DFT results

Within PBE0, δ-LiV₂O₅ is found to have a largest local moment of 0.67 Bohr magnetons and a spontaneous magnetization of 0.12 T.